Simulation summary

r2SCAN meta-GGA gives Hf_i in zinc-blende InP (minimum-energy geometry along the jump path) (remark: this method missed its lab check) a triply degenerate eigenvalue of the elastic dipole tensor (q = +4, E_F = E_v, > 0 for dilatation of the crystal) of 16.2 eV.